Computed values

- La₂ThO₄Te [P4/nmm, No. 129], temperature: 300: DFT (r2SCAN) phonon mean free path at 50% cumulative lattice thermal conductivity at 300 K (BTE, r2SCAN) 16.5 nm